beta-trisilicon tetranitride, Hg_Si, charge 0, spin 1, about Cs symmetry, nucleus: Hg with 4 N at 2.04 to 2.16 Å, part of the defect, 2.16 Å from the atom with the most spin | r2SCAN on HSE06 geometries (remark: the isotropic part lacks core polarization) | Fermi contact hyperfine coupling of ¹⁹⁹Hg -378 MHz | anisotropic ¹⁹⁹Hg hyperfine constant b (A∥ = a + 2b) 41.7 MHz
gallium(III) nitride (GaN), Hg_Ga, charge 0, spin 1/2, about Cs symmetry, nucleus: Hg with 4 N at 2.17 to 2.32 Å, part of the defect, 2.32 Å from the atom with the most spin | PBEsol on HSE06 geometries (remark: the isotropic part lacks core polarization) | Fermi contact hyperfine coupling of ¹⁹⁹Hg -353 MHz | anisotropic ¹⁹⁹Hg hyperfine constant b (A∥ = a + 2b) 71.1 MHz